Computed values

1. monoclinic ordered Mg₀.₂₅Cd₀.₂₅Zn₀.₅Se₀.₇₅S₀.₂₅ in Cm: DFT (r2SCAN) (remark: doubtful: it includes the strain energy of another functional's geometry) energy of mixing from MgCdZn2S4 and MgCdZn2Se4 in the R3m structure -6.452 meV/atom